First-principles data

Calculations on In<sub>2</sub>CaO<sub>4</sub> (Fd-3m) with HSE06+BSE yield a n(589 nm) with excitonic effects of 2.012. With HSE06+BSE, we obtain for NbTl<sub>3</sub>O<sub>4</sub> (Imm2) a n(589 nm) with excitonic effects of 2.547.